Simulation summary

Formula; Case; Functional; Remark; net Bader charge of the oxygen atom in the ground state [e]; Final-state Bader charge of O, including the core-hole charge [e]; Adsorbate's uptake of Bader electrons in response to core ionisation (overstates the charge transfer)
CH3-functionalized a-SiO2 with 4.1 Si-CH3 sites per nm²; "O atom (in C7H6O; bonded to C, and to Si of the surface) of reacted benzaldehyde (turned into C8H9O (with CH3 from the slab, on Si)), coverage 0.69 per nm²"; r2SCAN on r2SCAN+rVV10 geometries; "one small patch, and a learned potential made the glass; other products may be lower"; -1.40; -0.79; 0.31